Calculated properties

[DFT (r2SCAN)] Zn₃As₂P₄ (P4̄3m, no. 215): V/N = 20.3 Å^3/atom
[SevenNet-l3i5 (machine-learned potential)] Ba₂CaZr₃O₉ (Amm2, no. 38): V/N = 15.2 Å^3/atom
[MACE-MPA-0 (machine-learned potential)] Sr₂HfTiO₆ (Fm3̄m, no. 225): V/N = 13.2 Å^3/atom
[DFT (PBEsol)] Al₃InSb₃N (R3m, no. 160): V/N = 24.3 Å^3/atom